Computed values

Mg3HgO4 in Pmmm by SevenNet-0 (machine-learned potential) → compression modulus 145 GPa
Ga2O7Si2 in C2/m, monoclinic by PET-OMAD-S (machine-learned potential) → compression modulus 180 GPa
GaIr2Y2 in Immm, orthorhombic by SevenNet-0 (machine-learned potential) → compression modulus 126 GPa
Ga2PbSnSr3 in Imm2, orthorhombic by PBEsol → compression modulus 38 GPa
C2ScTe2Y3 in P3m1, trigonal by PET-OMat-S (machine-learned potential) → compression modulus 88 GPa
BaPb4S6Sn in C2/m, monoclinic by PET-MAD-S 1.6 (machine-learned potential) → compression modulus 49 GPa
InSb by PET-OMAD-S (machine-learned potential) → compression modulus 49 GPa [measured: bulk modulus = 47 GPa (zincblende)]
Eu4O4SeS in C2/m by PBEsol → compression modulus 97 GPa
AgEuFS in P4/nmm, tetragonal by r2SCAN → compression modulus 69 GPa
Cl6InSb in P312, trigonal by PET-MAD-S 1.6+D3(BJ) (machine-learned potential) → compression modulus 12 GPa
Al3Pt4Sn5 in P-43m, cubic by r2SCAN → compression modulus 124 GPa
CSiSn8 in I-4, tetragonal by HSE06 → compression modulus 57 GPa
Ca3Lu2Ni6Y in Cmmm, orthorhombic by PBEsol → compression modulus 68 GPa
Al2B3P5 in Imm2, orthorhombic by r2SCAN → compression modulus 124 GPa
CoGeIrTi in I-4m2, tetragonal by PBEsol → compression modulus 235 GPa
Cs2FO3Sb in I4mm, tetragonal by PBEsol+D3 → compression modulus 58 GPa